| Formula | Symmetry | System | Method | Remark | Result | observed |
|---|---|---|---|---|---|---|
| SrCa3O4 | Pm-3m, cubic | - | the study of doping limits (r²SCAN, against HSE06's band edges) | - | n-type Fermi-level pinning position below the conduction band edge 0.13 eV; p-type pinning level E_pin − E_VBM 0.04 eV | - |
| Ga2BiAs | I-42d, tetragonal | - | r²SCAN+rVV10 | - | volume 26.6 Å3/atom | - |
| MnFeGaO4 | Imma | - | r²SCAN+U | - | volume 10.9 Å3/atom | - |
| Li2RhCu | Pmmm, orthorhombic | - | r²SCAN+rVV10 | - | formation energy from the elements -0.07 eV atom⁻¹ | - |
| SrCa2Ti2O7 | Cmc21, orthorhombic | - | HSE06 hybrid DFT | - | theoretical direct band gap 3.76 eV; mass density 4.28 g cm⁻³; energy above the lowest-energy combination of other phases 26 meV/atom | - |
| Cu5O2(AsO4)2 | P-1 | - | r²SCAN+U+rVV10 | - | magnetization M 0.00 μB per atom | - |
| HgZn2S3 | Cc, monoclinic | - | HSE06 with spin-orbit coupling where it matters, averaged at 300 K, over all directions | - | HSE06 mean hole effective mass mh* 0.84 m0 | - |
| half-Heusler ZrPdSn | - | - | G0W0 with spin-orbit coupling | - | theoretical band gap Eg 0.63 eV | - |
| MgCdGe2N4 | Pc, monoclinic | - | HSE06 hybrid DFT | - | magnetization M 0.00 μB per atom | - |
| TaMo4 | I4/m | - | r2SCAN meta-GGA | - | mass density 11.69 g cm⁻³; energy above the lowest-energy combination of other phases 6 meV/atom; atomization energy per atom 6.20 eV atom⁻¹; electronic density of states at the Fermi level N(EF) 0.43 per eV per atom | - |
| La4SnTe3 | I4/mmm, tetragonal | - | r²SCAN+rVV10 | - | mass density 6.41 g cm⁻³; energy above the lowest-energy combination of other phases -3 meV/atom; atomization energy per atom 5.16 eV atom⁻¹; electronic density of states at the Fermi level N(EF) 0.45 per eV per atom | - |
| Fe8Ga | R-3, rhombohedral | - | r2SCAN meta-GGA | - | magnetization M 2.27 μB per atom | - |
| Cd4TeS3 | R3m, rhombohedral | - | derived from HSE06, and from the study of doping limits (r²SCAN+rVV10, against HSE06's band edges) | - | width of the Fermi-level window between the doping limits 1.93 eV | - |
| CuHg2BSe4 | I-4, tetragonal | - | r2SCAN meta-GGA | - | magnetization M 0.00 μB per atom | - |
| Co2Ni5 | C2/c, monoclinic | - | r2SCAN meta-GGA | - | magnetization M 1.06 μB per atom | - |
| YIrCu | Pnma, orthorhombic | (112)-oriented surface | r²SCAN+rVV10 | - | surface formation energy 1.77 J m⁻² | - |
| Sc6CN2 | C2/m, monoclinic | Fe interstitial defect (Fe_i) | r2SCAN meta-GGA | - | Fe binding energy (one added atom) -2.31 eV; change in cell volume induced by one extra iron atom 12.5 Å^3; M_tot(host cell + one Fe atom) − M_tot(host cell) 0.00 Bohr magnetons | - |
| Co15SiB16 | Cm, monoclinic | dilute solid solution of silicon | r2SCAN meta-GGA | with the Si on B | dopant heat of solution ΔH_sol 0.82 eV; dopant ΔH_sol at saturation 1.77 eV; volume change per dopant atom 7.3 Å^3; solute-vacancy binding energy 0.79 eV | - |
| Fe7Ga | P4/mmm | - | r2SCAN meta-GGA | - | mass density 8.05 g cm⁻³; energy above the lowest-energy combination of other phases 5 meV/atom; atomization energy per atom 4.50 eV atom⁻¹; electronic density of states at the Fermi level N(EF) 0.54 per eV per atom | - |
| CrBe16Sn7Ge8As32 | P-4, tetragonal | - | r2SCAN meta-GGA | - | largest atomic magnetic moment 2.66 Bohr magnetons; magnetisation μ0M 0.00 T; energy gain of the FM state over the most stable alternative spin configuration -14 meV per magnetic atom | - |
| weberite-type La3TaO7 | Cmcm | - | HSE06 hybrid DFT | - | theoretical direct band gap 5.13 eV | band gap = 4.6 eV (orthorhombic weberite) |
| Zn3BeS4 | I-42m | - | r²SCAN+rVV10 | - | mass density 3.85 g cm⁻³; energy above the lowest-energy combination of other phases 10 meV/atom; atomization energy per atom 3.67 eV atom⁻¹ | - |
| Fe2Ir | Cmcm | (010) surface | r2SCAN meta-GGA | - | r²SCAN ΔE_ads(H) -0.65 eV; r²SCAN ΔE_ads(S) -1.88 eV; difference in adsorption energies (H minus S) at the r²SCAN level 1.23 eV | - |
| NiAgSn2 | P-3m1, trigonal | - | r2SCAN meta-GGA | - | formation energy from the elements -0.06 eV atom⁻¹ | - |